{"formula": "mono-Cl-terminated Si(111), one Cl per top-layer Si", "case": "etch step H(g) → H (on its neighbour Si), with none of the surface's bonds parted (the first reaction of H• near the Si-Si back bond of (*Si)3SiCl), 1.15 nm² slab cell", "xc": "r2SCAN+rVV10", "remark": "the saddle may be that of another motion", "ΔZPE of activation from the adsorbed state [eV]": 0.02, "zero-point vibrational energy correction to the TS energy, with separated reactants as the zero of energy [eV]": 0.05}
{"formula": "Br-covered Ge(001)-2×1", "case": "reaction H2(g) + Br* → H* + HBr(g) (exchange with a surface group; the two bonds swap partners) at a surface Ge atom, in-plane supercell area 2.56 nm²", "xc": "r2SCAN+rVV10", "zero-point vibrational energy (ZPVE) correction to the barrier height, measured from the adsorbed state [eV]": 0.04, "ZPE correction to the apparent activation barrier, measured from the separated reactants [eV]": 0.07, "change in the pre-reaction adsorption energy on including ZPE [eV]": 0.03, "ZPE contribution to the overall reaction energy, with reactants and products both at infinite separation [eV]": 0.06}
{"formula": "unpassivated, adsorbate-free Si(001) surface, 2×1", "case": "reaction SiH4(g) → SiH3* + H* (dissociative adsorption) at neighbouring atoms of two dimers in one row (bare Ge and bare Ge), in-plane supercell area 2.36 nm²", "xc": "r2SCAN+rVV10", "zero-point vibrational energy (ZPVE) correction to the barrier height, measured from the adsorbed state [eV]": -0.05, "ZPE correction to the apparent activation barrier, measured from the separated reactants [eV]": -0.02, "change in the pre-reaction adsorption energy on including ZPE [eV]": 0.03}
{"formula": "alpha-cristobalite SiO2 (101) surface, single silanol coverage 4.9 /nm²", "case": "reaction O-H* + AlCl3 → O-AlCl2* + HCl (first ligand exchange), in-plane supercell area 1.63 nm²", "xc": "r2SCAN+rVV10", "zero-point vibrational energy (ZPVE) correction to the barrier height, measured from the adsorbed state [eV]": -0.01, "ZPE correction to the apparent activation barrier, measured from the separated reactants [eV]": 0.04, "change in the pre-reaction adsorption energy on including ZPE [eV]": 0.04, "ZPE contribution to the overall reaction energy, with reactants and products both at infinite separation [eV]": -0.08}
{"formula": "Re(0001) with 3.8×10¹⁴ Br/cm² on its terrace", "case": "etch step *ReBr2 + *Br → ReBr3(g) (the Re is an adatom, and takes Br from the terrace), 1.05 nm² slab cell", "xc": "r2SCAN+rVV10", "remark": "other bonds change too", "ZPE correction to Ea [eV]": -0.02}
{"formula": "clean Cu(100)", "case": "reaction SiMe3(NMe2) → SiMe3* + NMe2* (dissociative adsorption), in-plane supercell area 1.01 nm²", "xc": "r2SCAN+rVV10", "zero-point vibrational energy (ZPVE) correction to the barrier height, measured from the adsorbed state [eV]": -0.05, "ZPE correction to the apparent activation barrier, measured from the separated reactants [eV]": -0.07, "change in the pre-reaction adsorption energy on including ZPE [eV]": -0.02, "zero-point vibrational energy (ZPVE) correction to the reaction energy of the product relative to the separated reactants [eV]": -0.05}
{"formula": "amorphous AlOF", "case": "ligand transfer F* + TiCl4 → Cl* + TiFCl3, which hands Cl to a top Al atom (originally bonded to 4 F and 2 O), 1.39 nm² cell", "xc": "r2SCAN+rVV10", "remark": "one site of one small amorphous model; the starting site has a lower form", "ΔZPE of activation from the adsorbed state [eV]": 0.00, "zero-point vibrational energy correction to the TS energy, with separated reactants as the zero of energy [eV]": 0.04, "ZPE contribution to the adsorption energy of the unreacted adsorbed state [eV]": 0.04}
{"formula": "β-Si3N4(0001), surface coverage 6.0 NH2 nm⁻² and 6.0 NH nm⁻²", "case": "reaction N-Zr(C5H5)(NMe2)2* + NH3 → N-Zr(C5H5)(NH2)(NMe2)* + HNMe2 (co-reactant's ligand exchange; following N-H* + ZrCp(NMe2)3 → N-Zr(C5H5)(NMe2)2* + HNMe2; the grafted Zr is bonded to one NH of the surface), in-plane supercell area 1.50 nm²", "xc": "r2SCAN+rVV10", "zero-point vibrational energy (ZPVE) correction to the barrier height, measured from the adsorbed state [eV]": -0.15, "ZPE correction to the apparent activation barrier, measured from the separated reactants [eV]": -0.02, "change in the pre-reaction adsorption energy on including ZPE [eV]": 0.13, "ZPE contribution to the overall reaction energy, with reactants and products both at infinite separation [eV]": 0.02}
{"formula": "bare (10-10) face of GaN with −3.0% strain parallel to the surface", "case": "reaction NH3(g) → NH2* + H* (dissociative adsorption; NH2 goes to the Ga atom and H to the N atom) at two bonded surface atoms (bare Ga and bare N), in-plane supercell area 1.24 nm²", "xc": "r2SCAN+rVV10", "zero-point vibrational energy (ZPVE) correction to the barrier height, measured from the adsorbed state [eV]": -0.14, "ZPE correction to the apparent activation barrier, measured from the separated reactants [eV]": -0.03, "change in the pre-reaction adsorption energy on including ZPE [eV]": 0.11, "zero-point vibrational energy (ZPVE) correction to the reaction energy of the product relative to the separated reactants [eV]": 0.12}
{"formula": "bare Ru(0001)", "case": "reaction F* + SiF3* → SiF4 (ligand's removal by a reducing agent's fragment; following SiF4 → SiF3* + F*; the grafted Si is bonded to three Ru of the surface), 1.01 nm² cell", "xc": "r2SCAN+rVV10", "ΔE_ZPE of activation [eV]": 0.01, "ZPE correction to the reaction energy, with separated products as the final state [eV]": 0.03}
{"formula": "adsorbate-free AlN(10-10)", "case": "etch step *AlCl2 + Cl2(g) → *AlCl2-Cl + Cl (on 1 Al and 1 N) (Cl2 splitting its Cl-Cl bond; once the site has reacted with 2 Cl2), 0.93 nm² slab cell", "xc": "r2SCAN+rVV10", "remark": "the saddle covers only a later part of the step", "ΔE_ZPE for the forward barrier, taken from the beginning of the path [eV]": -0.02, "zero-point vibrational energy correction to the TS energy, with separated reactants as the zero of energy [eV]": 0.02}
{"formula": "hydroxylated wz-ZnO(0001) with 5.6 bridging OH per nm²", "case": "reaction O-H* + Sn(OMe)4 → O-Sn(OMe)3* + MeOH (first ligand exchange), in-plane supercell area 1.08 nm²", "xc": "r2SCAN+rVV10", "remark": "other bonds change too; the polar slab has an unscreened field", "zero-point vibrational energy (ZPVE) correction to the barrier height, measured from the adsorbed state [eV]": -0.12, "change in the pre-reaction adsorption energy on including ZPE [eV]": 0.10}
{"formula": "HfF4 (100) surface", "case": "ligand transfer F* + Al(CH3)3 → CH3* + AlF(CH3)2, which hands CH3 to a top Hf atom (originally bonded to 6 F), 1.52 nm² slab cell", "xc": "r2SCAN+rVV10", "ΔZPE of activation from the adsorbed state [eV]": -0.03, "zero-point vibrational energy correction to the TS energy, with separated reactants as the zero of energy [eV]": 0.08, "ZPE contribution to the adsorption energy of the unreacted adsorbed state [eV]": 0.11, "ZPE(separated products) − ZPE(separated reactants) [eV]": -0.01}
{"formula": "pristine amorphous HfO2 surface", "case": "etch step CF3I(g) → CF3 (on 1 Hf and 1 O) + I (on 1 Hf) (CF3I breaking its C-I bond), 1.19 nm² slab cell", "xc": "r2SCAN+rVV10", "remark": "one patch of a glass that a learned potential made", "ΔZPE of activation from the adsorbed state [eV]": -0.01, "zero-point vibrational energy correction to the TS energy, with separated reactants as the zero of energy [eV]": 0.00, "ZPE contribution to the adsorption energy of the unreacted adsorbed state [eV]": 0.01, "zero-point vibrational energy correction to the reaction energy, separated reactants to product [eV]": 0.07}
{"formula": "α-phase Al2O3(0001) surface after hydroxylation, with an areal density of bridging OH of 15.3 nm⁻²", "case": "reaction O-AlMe2* + O3 → O-AlMe(OOOMe)* (oxidant's insertion; following O-H* + AlMe3 → O-AlMe2* + CH4; the grafted Al is bonded to one O and one OH of the surface), in-plane supercell area 1.37 nm²", "xc": "r2SCAN+rVV10", "remark": "its electronic state is in doubt; the surface has already gained unpaired spins", "zero-point vibrational energy (ZPVE) correction to the barrier height, measured from the adsorbed state [eV]": 0.01, "change in the pre-reaction adsorption energy on including ZPE [eV]": 0.00}
{"formula": "Cl-covered Ge(001)-2×1", "case": "reaction H2(g) + Cl* → H* + HCl(g) (exchange with a surface group; the two bonds swap partners) at a surface Sn atom next to Ge, in-plane supercell area 2.56 nm²", "xc": "r2SCAN+rVV10", "zero-point vibrational energy (ZPVE) correction to the barrier height, measured from the adsorbed state [eV]": 0.00, "ZPE correction to the apparent activation barrier, measured from the separated reactants [eV]": 0.04, "change in the pre-reaction adsorption energy on including ZPE [eV]": 0.04, "ZPE contribution to the overall reaction energy, with reactants and products both at infinite separation [eV]": 0.05}
{"formula": "Al(111) with 8.2×10¹⁴ H/cm² on its terrace", "case": "etch step *AlH + *H → AlH2(g) (the Al is an adatom, and takes H from the terrace), 1.10 nm² slab cell", "xc": "r2SCAN+rVV10", "ZPE correction to Ea [eV]": -0.06}
{"formula": "otherwise H-covered 4H-SiC(000-1) with bilayer steps", "case": "reaction SiHCl3(g) → SiCl3* + H* (dissociative adsorption; SiCl3 goes to the C atom and H to the Si atom) at an atom of a step's edge and a top atom bonded to it (bare Si and bare C), 2.62 nm² cell", "xc": "r2SCAN+rVV10", "zero-point vibrational energy (ZPVE) correction to the barrier height, measured from the adsorbed state [eV]": -0.02, "ZPE correction to the apparent activation barrier, measured from the separated reactants [eV]": 0.00, "change in the pre-reaction adsorption energy on including ZPE [eV]": 0.02, "zero-point vibrational energy (ZPVE) correction to the reaction energy of the product relative to the separated reactants [eV]": 0.05}